Calculated properties

hcp Ti, tungsten–vacancy pair moving on the titanium sublattice, path: the lowest for long-range travel within one plane; DFT-r2SCAN (remark: a rival form or path lies close; the same calculation in PBEsol missed its lab check); lowest eigenvalue of the saddle-point elastic dipole tensor relative to the orientation-averaged ground state (positive for lattice expansion): -5.5 eV; intermediate principal value of the saddle-point elastic dipole tensor relative to the orientation-averaged ground state (positive = expansive): -4.3 eV; largest eigenvalue of ΔP$_{ij}$ = P$_{ij}$(saddle) − ⟨P$_{ij}$(ground state)⟩ averaged over orientations (positive for lattice expansion): 5.3 eV
hexagonal La2O3 (space group P-3m1), F migration by the vacancy mechanism, path: the lowest for long-range travel within one plane, on O's site, paired with a vacancy of O, charge +3; DFT-r2SCAN (remark: the pair may not be bound; a rival form or path lies close; not checked against measurements); lowest eigenvalue of the saddle-point elastic dipole tensor relative to the orientation-averaged ground state (positive for lattice expansion): 0.9 eV; intermediate principal value of the saddle-point elastic dipole tensor relative to the orientation-averaged ground state (positive = expansive): 4.1 eV; largest eigenvalue of ΔP$_{ij}$ = P$_{ij}$(saddle) − ⟨P$_{ij}$(ground state)⟩ averaged over orientations (positive for lattice expansion): 5.9 eV
zinc-blende GaP (space group F-43m), Mg migration by the interstitial mechanism, path: the lowest for long-range travel, charge +2; DFT-r2SCAN (remark: not checked against measurements); lowest eigenvalue of the saddle-point elastic dipole tensor relative to the orientation-averaged ground state (positive for lattice expansion): -2.5 eV; intermediate principal value of the saddle-point elastic dipole tensor relative to the orientation-averaged ground state (positive = expansive): 3.8 eV; largest eigenvalue of ΔP$_{ij}$ = P$_{ij}$(saddle) − ⟨P$_{ij}$(ground state)⟩ averaged over orientations (positive for lattice expansion): 3.8 eV
C54 TiSi$_{2}$ (space group Fddd, No. 70), platinum–vacancy pair moving on the titanium sublattice, path: the lowest for long-range travel along one line; DFT-PBEsol (remark: a rival form or path lies close; not checked against measurements); lowest eigenvalue of the saddle-point elastic dipole tensor relative to the orientation-averaged ground state (positive for lattice expansion): -0.8 eV; intermediate principal value of the saddle-point elastic dipole tensor relative to the orientation-averaged ground state (positive = expansive): 7.1 eV; largest eigenvalue of ΔP$_{ij}$ = P$_{ij}$(saddle) − ⟨P$_{ij}$(ground state)⟩ averaged over orientations (positive for lattice expansion): 18.3 eV
c-Si, zirconium hopping between interstitial positions, path: the lowest for long-range travel, charge +1; DFT-HSE06 (remark: a change of spin could lower the barrier; the same calculation in r2SCAN missed its lab check); lowest eigenvalue of the saddle-point elastic dipole tensor relative to the orientation-averaged ground state (positive for lattice expansion): -3.7 eV; intermediate principal value of the saddle-point elastic dipole tensor relative to the orientation-averaged ground state (positive = expansive): 7.6 eV; largest eigenvalue of ΔP$_{ij}$ = P$_{ij}$(saddle) − ⟨P$_{ij}$(ground state)⟩ averaged over orientations (positive for lattice expansion): 11.5 eV
face-centered cubic Au, nitrogen hopping between interstitial positions, path: the lowest for long-range travel; RPBE (remark: the same calculation in PBEsol missed its lab check); lowest eigenvalue of the saddle-point elastic dipole tensor relative to the orientation-averaged ground state (positive for lattice expansion): -1.8 eV; intermediate principal value of the saddle-point elastic dipole tensor relative to the orientation-averaged ground state (positive = expansive): 0.6 eV; largest eigenvalue of ΔP$_{ij}$ = P$_{ij}$(saddle) − ⟨P$_{ij}$(ground state)⟩ averaged over orientations (positive for lattice expansion): 0.6 eV
monoclinic Ga$_{2}$O$_{3}$, iron hopping between interstitial positions, path: the lowest for long-range travel along one line, charge +3; DFT-HSE06 (remark: a rival form or path lies close; the supercell may bias an open shell's anisotropy; not checked against measurements); lowest eigenvalue of the saddle-point elastic dipole tensor relative to the orientation-averaged ground state (positive for lattice expansion): -4.7 eV; intermediate principal value of the saddle-point elastic dipole tensor relative to the orientation-averaged ground state (positive = expansive): -2.8 eV; largest eigenvalue of ΔP$_{ij}$ = P$_{ij}$(saddle) − ⟨P$_{ij}$(ground state)⟩ averaged over orientations (positive for lattice expansion): 2.7 eV
fluorite-type CoSi$_{2}$ (space group Fm$\bar{3}$m, No. 225), palladium–vacancy pair moving on the cobalt sublattice, path: the lowest for long-range travel; DFT-r2SCAN (remark: not checked against measurements); lowest eigenvalue of the saddle-point elastic dipole tensor relative to the orientation-averaged ground state (positive for lattice expansion): -2.9 eV; intermediate principal value of the saddle-point elastic dipole tensor relative to the orientation-averaged ground state (positive = expansive): 2.8 eV; largest eigenvalue of ΔP$_{ij}$ = P$_{ij}$(saddle) − ⟨P$_{ij}$(ground state)⟩ averaged over orientations (positive for lattice expansion): 9.1 eV
alpha-Al$_{2}$O$_{3}$, germanium hopping between interstitial positions, path: the lowest for long-range travel within one plane, charge 0; DFT-HSE06 (remark: not checked against measurements); lowest eigenvalue of the saddle-point elastic dipole tensor relative to the orientation-averaged ground state (positive for lattice expansion): -7.1 eV; intermediate principal value of the saddle-point elastic dipole tensor relative to the orientation-averaged ground state (positive = expansive): 9.3 eV; largest eigenvalue of ΔP$_{ij}$ = P$_{ij}$(saddle) − ⟨P$_{ij}$(ground state)⟩ averaged over orientations (positive for lattice expansion): 26.0 eV
hcp Ru (space group P63/mmc), Ru migration by the vacancy mechanism, path: a nearest-neighbour hop in the basal plane; RPBE (remark: the same calculation in PBEsol missed its lab check); lowest eigenvalue of the saddle-point elastic dipole tensor relative to the orientation-averaged ground state (positive for lattice expansion): 0.9 eV; intermediate principal value of the saddle-point elastic dipole tensor relative to the orientation-averaged ground state (positive = expansive): 6.3 eV; largest eigenvalue of ΔP$_{ij}$ = P$_{ij}$(saddle) − ⟨P$_{ij}$(ground state)⟩ averaged over orientations (positive for lattice expansion): 9.5 eV
zincblende InP (space group F$\bar{4}$3m, No. 216), arsenic–vacancy pair moving on the phosphorus sublattice, path: the lowest for long-range travel, charge +1; DFT-HSE06 (remark: a rival form or path lies close; the same calculation in r2SCAN missed its lab check); lowest eigenvalue of the saddle-point elastic dipole tensor relative to the orientation-averaged ground state (positive for lattice expansion): -2.5 eV; intermediate principal value of the saddle-point elastic dipole tensor relative to the orientation-averaged ground state (positive = expansive): 1.3 eV; largest eigenvalue of ΔP$_{ij}$ = P$_{ij}$(saddle) − ⟨P$_{ij}$(ground state)⟩ averaged over orientations (positive for lattice expansion): 13.6 eV
CuAu-I ordered InGaAs$_{2}$ (space group P$\bar{4}$m2, No. 115), manganese hopping between interstitial positions, an ordered alloy, path: the lowest for long-range travel within one plane, charge +2; DFT-r2SCAN (remark: not checked against measurements); lowest eigenvalue of the saddle-point elastic dipole tensor relative to the orientation-averaged ground state (positive for lattice expansion): 0.4 eV; intermediate principal value of the saddle-point elastic dipole tensor relative to the orientation-averaged ground state (positive = expansive): 0.8 eV; largest eigenvalue of ΔP$_{ij}$ = P$_{ij}$(saddle) − ⟨P$_{ij}$(ground state)⟩ averaged over orientations (positive for lattice expansion): 2.6 eV
HfZrO$_{4}$ (space group Pc, No. 7), gallium hopping between interstitial positions, an ordered alloy, path: the lowest for long-range travel along one line, charge +3; DFT-PBEsol (remark: a rival form or path lies close; not checked against measurements); lowest eigenvalue of the saddle-point elastic dipole tensor relative to the orientation-averaged ground state (positive for lattice expansion): -13.1 eV; intermediate principal value of the saddle-point elastic dipole tensor relative to the orientation-averaged ground state (positive = expansive): -1.3 eV; largest eigenvalue of ΔP$_{ij}$ = P$_{ij}$(saddle) − ⟨P$_{ij}$(ground state)⟩ averaged over orientations (positive for lattice expansion): 7.2 eV
rocksalt MgO, chlorine hopping between interstitial positions, path: the lowest for long-range travel, charge +1; DFT-r2SCAN (remark: not checked against measurements); lowest eigenvalue of the saddle-point elastic dipole tensor relative to the orientation-averaged ground state (positive for lattice expansion): -10.5 eV; intermediate principal value of the saddle-point elastic dipole tensor relative to the orientation-averaged ground state (positive = expansive): -2.1 eV; largest eigenvalue of ΔP$_{ij}$ = P$_{ij}$(saddle) − ⟨P$_{ij}$(ground state)⟩ averaged over orientations (positive for lattice expansion): 10.3 eV
InGaZnO$_{4}$ (space group P2/m, No. 10), boron hopping between interstitial positions, with its cations ordered, path: the lowest for long-range travel along one line, charge +3; DFT-r2SCAN (remark: a rival form or path lies close; not checked against measurements); lowest eigenvalue of the saddle-point elastic dipole tensor relative to the orientation-averaged ground state (positive for lattice expansion): -1.1 eV; intermediate principal value of the saddle-point elastic dipole tensor relative to the orientation-averaged ground state (positive = expansive): 3.5 eV; largest eigenvalue of ΔP$_{ij}$ = P$_{ij}$(saddle) − ⟨P$_{ij}$(ground state)⟩ averaged over orientations (positive for lattice expansion): 5.5 eV
ferroelectric orthorhombic HfO$_{2}$, palladium hopping between interstitial positions, path: the lowest for long-range travel along one line, charge +2; DFT-r2SCAN (remark: a rival form or path lies close; not checked against measurements); lowest eigenvalue of the saddle-point elastic dipole tensor relative to the orientation-averaged ground state (positive for lattice expansion): -7.2 eV; intermediate principal value of the saddle-point elastic dipole tensor relative to the orientation-averaged ground state (positive = expansive): 5.6 eV; largest eigenvalue of ΔP$_{ij}$ = P$_{ij}$(saddle) − ⟨P$_{ij}$(ground state)⟩ averaged over orientations (positive for lattice expansion): 24.8 eV
Rh (space group Fm-3m), Ru migration by the vacancy mechanism, path: the lowest for long-range travel, on Rh's site, paired with a vacancy of Rh; DFT-PBEsol (remark: a rival form or path lies close; this method missed its lab check); lowest eigenvalue of the saddle-point elastic dipole tensor relative to the orientation-averaged ground state (positive for lattice expansion): 0.0 eV; intermediate principal value of the saddle-point elastic dipole tensor relative to the orientation-averaged ground state (positive = expansive): 2.4 eV; largest eigenvalue of ΔP$_{ij}$ = P$_{ij}$(saddle) − ⟨P$_{ij}$(ground state)⟩ averaged over orientations (positive for lattice expansion): 13.3 eV
alpha-quartz SiO2 (space group P3221), H migration by the interstitial mechanism, path: the lowest for long-range travel along one line, charge +1; DFT-HSE06 (remark: not checked against measurements); lowest eigenvalue of the saddle-point elastic dipole tensor relative to the orientation-averaged ground state (positive for lattice expansion): -8.6 eV; intermediate principal value of the saddle-point elastic dipole tensor relative to the orientation-averaged ground state (positive = expansive): 1.2 eV; largest eigenvalue of ΔP$_{ij}$ = P$_{ij}$(saddle) − ⟨P$_{ij}$(ground state)⟩ averaged over orientations (positive for lattice expansion): 6.2 eV
osbornite (TiN), helium hopping between interstitial positions, path: the lowest for long-range travel; RPBE (remark: not checked against measurements); lowest eigenvalue of the saddle-point elastic dipole tensor relative to the orientation-averaged ground state (positive for lattice expansion): -8.2 eV; intermediate principal value of the saddle-point elastic dipole tensor relative to the orientation-averaged ground state (positive = expansive): 6.2 eV; largest eigenvalue of ΔP$_{ij}$ = P$_{ij}$(saddle) − ⟨P$_{ij}$(ground state)⟩ averaged over orientations (positive for lattice expansion): 13.4 eV
sinoite (Si$_{2}$N$_{2}$O), gallium hopping between interstitial positions, path: the lowest for long-range travel along one line, charge +1; DFT-PBEsol (remark: not checked against measurements); lowest eigenvalue of the saddle-point elastic dipole tensor relative to the orientation-averaged ground state (positive for lattice expansion): -3.3 eV; intermediate principal value of the saddle-point elastic dipole tensor relative to the orientation-averaged ground state (positive = expansive): -0.6 eV; largest eigenvalue of ΔP$_{ij}$ = P$_{ij}$(saddle) − ⟨P$_{ij}$(ground state)⟩ averaged over orientations (positive for lattice expansion): 6.2 eV
wurtzite ZnO, silicon hopping between interstitial positions, path: the lowest for long-range travel within one plane, charge +4; DFT-HSE06 (remark: a rival form or path lies close; not checked against measurements); lowest eigenvalue of the saddle-point elastic dipole tensor relative to the orientation-averaged ground state (positive for lattice expansion): 6.1 eV; intermediate principal value of the saddle-point elastic dipole tensor relative to the orientation-averaged ground state (positive = expansive): 12.6 eV; largest eigenvalue of ΔP$_{ij}$ = P$_{ij}$(saddle) − ⟨P$_{ij}$(ground state)⟩ averaged over orientations (positive for lattice expansion): 14.9 eV
rutile GeO2 (space group P42/mnm), Mn migration by the interstitial mechanism, path: the lowest for long-range travel along one line, charge +3; DFT-r2SCAN (remark: the supercell may bias an open shell's anisotropy; not checked against measurements); lowest eigenvalue of the saddle-point elastic dipole tensor relative to the orientation-averaged ground state (positive for lattice expansion): -2.1 eV; intermediate principal value of the saddle-point elastic dipole tensor relative to the orientation-averaged ground state (positive = expansive): 2.7 eV; largest eigenvalue of ΔP$_{ij}$ = P$_{ij}$(saddle) − ⟨P$_{ij}$(ground state)⟩ averaged over orientations (positive for lattice expansion): 2.7 eV
3C-SiC, cobalt hopping between interstitial positions, path: the lowest for long-range travel, charge 0; DFT-r2SCAN (remark: not checked against measurements); lowest eigenvalue of the saddle-point elastic dipole tensor relative to the orientation-averaged ground state (positive for lattice expansion): -4.4 eV; intermediate principal value of the saddle-point elastic dipole tensor relative to the orientation-averaged ground state (positive = expansive): 11.7 eV; largest eigenvalue of ΔP$_{ij}$ = P$_{ij}$(saddle) − ⟨P$_{ij}$(ground state)⟩ averaged over orientations (positive for lattice expansion): 12.2 eV
zinc-blende AlAs (space group F-43m), Cu migration by the interstitial mechanism, path: the lowest for long-range travel, charge +1; DFT-r2SCAN (remark: not checked against measurements); lowest eigenvalue of the saddle-point elastic dipole tensor relative to the orientation-averaged ground state (positive for lattice expansion): -0.5 eV; intermediate principal value of the saddle-point elastic dipole tensor relative to the orientation-averaged ground state (positive = expansive): -0.2 eV; largest eigenvalue of ΔP$_{ij}$ = P$_{ij}$(saddle) − ⟨P$_{ij}$(ground state)⟩ averaged over orientations (positive for lattice expansion): -0.2 eV
c-In$_{2}$O$_{3}$, manganese hopping between interstitial positions, path: the lowest for long-range travel, charge +2; DFT-r2SCAN (remark: the supercell may bias an open shell's anisotropy; not checked against measurements); lowest eigenvalue of the saddle-point elastic dipole tensor relative to the orientation-averaged ground state (positive for lattice expansion): -0.9 eV; intermediate principal value of the saddle-point elastic dipole tensor relative to the orientation-averaged ground state (positive = expansive): 7.7 eV; largest eigenvalue of ΔP$_{ij}$ = P$_{ij}$(saddle) − ⟨P$_{ij}$(ground state)⟩ averaged over orientations (positive for lattice expansion): 11.1 eV
Al (space group Fm-3m), Mn migration by the vacancy mechanism, path: the lowest for long-range travel, on Al's site, paired with a vacancy of Al; DFT-PBEsol (remark: a rival form or path lies close; this method missed its lab check); lowest eigenvalue of the saddle-point elastic dipole tensor relative to the orientation-averaged ground state (positive for lattice expansion): 0.2 eV; intermediate principal value of the saddle-point elastic dipole tensor relative to the orientation-averaged ground state (positive = expansive): 4.4 eV; largest eigenvalue of ΔP$_{ij}$ = P$_{ij}$(saddle) − ⟨P$_{ij}$(ground state)⟩ averaged over orientations (positive for lattice expansion): 7.9 eV
diamond (C), nickel hopping between interstitial positions, path: the lowest for long-range travel, charge 0; DFT-PBEsol (remark: the same calculation in r2SCAN missed its lab check); lowest eigenvalue of the saddle-point elastic dipole tensor relative to the orientation-averaged ground state (positive for lattice expansion): -17.6 eV; intermediate principal value of the saddle-point elastic dipole tensor relative to the orientation-averaged ground state (positive = expansive): -7.4 eV; largest eigenvalue of ΔP$_{ij}$ = P$_{ij}$(saddle) − ⟨P$_{ij}$(ground state)⟩ averaged over orientations (positive for lattice expansion): 13.2 eV
zincblende SiGe, silver hopping between interstitial positions, an ordered alloy, path: the lowest for long-range travel, charge +1; DFT-r2SCAN (remark: not checked against measurements); lowest eigenvalue of the saddle-point elastic dipole tensor relative to the orientation-averaged ground state (positive for lattice expansion): -1.4 eV; intermediate principal value of the saddle-point elastic dipole tensor relative to the orientation-averaged ground state (positive = expansive): 3.4 eV; largest eigenvalue of ΔP$_{ij}$ = P$_{ij}$(saddle) − ⟨P$_{ij}$(ground state)⟩ averaged over orientations (positive for lattice expansion): 3.4 eV
theta-TaN (space group P$\bar{6}$m2, No. 187), hydrogen hopping between interstitial positions, path: the lowest for long-range travel along one line; DFT-PBEsol (remark: not checked against measurements); lowest eigenvalue of the saddle-point elastic dipole tensor relative to the orientation-averaged ground state (positive for lattice expansion): -6.3 eV; intermediate principal value of the saddle-point elastic dipole tensor relative to the orientation-averaged ground state (positive = expansive): -1.1 eV; largest eigenvalue of ΔP$_{ij}$ = P$_{ij}$(saddle) − ⟨P$_{ij}$(ground state)⟩ averaged over orientations (positive for lattice expansion): 6.2 eV
Cu (space group Fm$\bar{3}$m, No. 225), fluorine hopping between interstitial positions, path: the lowest for long-range travel; RPBE (remark: the same calculation in PBEsol missed its lab check); lowest eigenvalue of the saddle-point elastic dipole tensor relative to the orientation-averaged ground state (positive for lattice expansion): -3.5 eV; intermediate principal value of the saddle-point elastic dipole tensor relative to the orientation-averaged ground state (positive = expansive): 1.9 eV; largest eigenvalue of ΔP$_{ij}$ = P$_{ij}$(saddle) − ⟨P$_{ij}$(ground state)⟩ averaged over orientations (positive for lattice expansion): 1.9 eV
wurtzite GaN (space group P6$_{3}$mc, No. 186), titanium hopping between interstitial positions, path: the lowest for long-range travel within one plane, charge +2; DFT-HSE06 (remark: a change of spin could lower the barrier; the supercell may bias an open shell's anisotropy; not checked against measurements); lowest eigenvalue of the saddle-point elastic dipole tensor relative to the orientation-averaged ground state (positive for lattice expansion): 0.0 eV; intermediate principal value of the saddle-point elastic dipole tensor relative to the orientation-averaged ground state (positive = expansive): 8.4 eV; largest eigenvalue of ΔP$_{ij}$ = P$_{ij}$(saddle) − ⟨P$_{ij}$(ground state)⟩ averaged over orientations (positive for lattice expansion): 16.9 eV
zincblende GaAs, lanthanum hopping between interstitial positions, path: the lowest for long-range travel, charge +3; DFT-r2SCAN (remark: this method missed its lab check); lowest eigenvalue of the saddle-point elastic dipole tensor relative to the orientation-averaged ground state (positive for lattice expansion): -4.7 eV; intermediate principal value of the saddle-point elastic dipole tensor relative to the orientation-averaged ground state (positive = expansive): 4.4 eV; largest eigenvalue of ΔP$_{ij}$ = P$_{ij}$(saddle) − ⟨P$_{ij}$(ground state)⟩ averaged over orientations (positive for lattice expansion): 5.1 eV